We ran HSEsol on the titanium-lutetium pair (TiHf–LuHf) in monoclinic hafnium dioxide (minimum-energy configuration at every charge state) (remark: not checked against measurements) and found that its trap level Et − Ev (0/1-) is 0.48 eV, its rate of change with pressure of ET − EV for the (0/-1) level is 13 meV/GPa and its ∂(E_CBM − ε(0/-1))/∂P is -2 meV/GPa. We ran HSE06 hybrid DFT on interstitial H near the interface of amorphous Al2O3 on ZnO(11-20) (4.2 Å into the amorphous Al2O3 from interface 2, bonded to 1 O at charge +1, bonded to 1 Al at charge -1) (remark: one site in one model; one charge is only metastable; includes a wider rearrangement of the stack; not converged with the cell's size; this method missed its lab check; includes rebonding) and found that its offset ΔQ of the potential energy minima in the configuration coordinate diagram, +1/-1 is 16.7 amu^½ Å. When the nitrogen-nitrogen pair (NO–NO) in A-lanthanum(III) oxide (charge -1, spin 1/2, on the O site with 6 La at a mean 2.73 Å and the O site with 4 La at a mean 2.39 Å, about Cs symmetry, nucleus: La with 6 O at 2.37 to 2.76 Å and 1 N at 2.75 Å, 2.75 Å from the atom with the most spin) is calculated with HSE06 hybrid DFT (remark: this charge is never the stable one; the isotropic part lacks core polarization), the ¹³⁹La isotropic hyperfine coupling constant is -20.5 MHz and the anisotropic HF constant b of ¹³⁹La (defined by A∥ = a + 2b) is -2.20 MHz. We ran ωB97M-V//ωB97X-D3(BJ) on the gas-phase oxidative addition TaHCp2 + HCl → TaH2Cp2Cl (remark: this method missed its lab check on transition metals' reaction enthalpies; strong spin-orbit coupling is left out; the path may end in a higher isomer of the product) and found that its ΔH_rxn at 298 K is -190.1 kJ/mol, its Gibbs free energy change for the reaction at 100 °C and 1 bar is -129.5 kJ/mol, its Gibbs free energy change for the reaction at 200 °C and 1 bar is -113.0 kJ/mol, its Gibbs free energy change for the reaction at 300 °C and 1 bar is -96.6 kJ/mol and its Gibbs free energy change for the reaction at 400 °C and 1 bar is -80.2 kJ/mol. When C migration by the vacancy mechanism in cubic Y2O3 [Ia-3] (path: the lowest for long-range travel, on O's site, paired with a vacancy of O, charge -2) is calculated with DFT (PBEsol) (remark: not checked against measurements), the migration energy barrier is 2.13 eV. When the fluorine-carbon pair (F_i–C_Si) in 4H-carborundum [P6_3mc] (Si(h) site, total magnetization 1 μ_B (q = 0) and 0 μ_B (q = -1), metastable structure at q = -1) is calculated with HISS (remark: one charge is never the lowest (negative U); the pair isn't bound at some charges; such values missed their lab check), the Franck–Condon relaxation energy in charge state 0 after a vertical transition from charge state -1 is 1.03 eV, the S (q = 0, from the q = -1 geometry) is 24, the ħω_eff, charge state q = 0, along the 0/-1 configuration coordinate is 41 meV, the Franck–Condon relaxation energy in charge state -1 after a vertical transition from charge state 0 is 0.59 eV, the S (q = -1, from the q = 0 geometry) is 14 and the ħω_eff, charge state q = -1, along the 0/-1 configuration coordinate is 37 meV. When B on Mg's site next to B on Mg's site in MgO [Fm-3m] (charge +1, spin 1/2, about C2 symmetry, nucleus: O with 6 Mg at 2.08 to 2.20 Å, 2.79 Å from the atom with the most spin, mean of 2 alike) is calculated with HSE06 hybrid DFT (remark: this charge is never the stable one), the isotropic ¹⁷O hyperfine constant A_iso is -1.89 MHz, the anisotropic ¹⁷O hyperfine coupling constant b (A∥ = a + 2b) is -0.34 MHz, the CQ(¹⁷O) is 0.64 MHz, the quadrupole asymmetry parameter is 0.19 and the site spin magnetisation (Voronoi-cell integration) is 0.001 electrons. When CH3CHCH2 adsorbate on Mo5Si3(110), Si-terminated is calculated with detailed balance with unit sticking on r2SCAN+rVV10//rev-vdW-DF2 (remark: the same calculation in rev-vdW-DF2 missed its lab check on binding energies), the log10 of the desorption rate constant in s⁻¹ at 200 °C is 1.9, the log10 of the desorption rate constant in s⁻¹ at 300 °C is 4.6 and the log10 of the desorption rate constant in s⁻¹ at 400 °C is 6.5.